G0W0@r2SCAN run on barium tin sulfide (BaSnS2) in P2_1/c, no. 14 finished: offset of the lowest direct bandgap above the fundamental bandgap in one-shot GW before excitonic corrections = 0.14 eV
G0W0@r2SCAN run on Ag2TeO3 in P21/c finished: offset of the lowest direct bandgap above the fundamental bandgap in one-shot GW before excitonic corrections = 0.21 eV